First-principles data

Task: estimate the r2SCAN result for Sn2(AsO4)(PO4)(OH)2·2H2O(011) surface (#1) (remark: may be polar).
Answer: surface formation energy 0.6 J/m^2

Task: estimate the r2SCAN result for Rb4La4Ta7ReO28(010) surface (#8) (remark: perhaps lowered by a distortion).
Answer: surface formation energy 1.2 J/m^2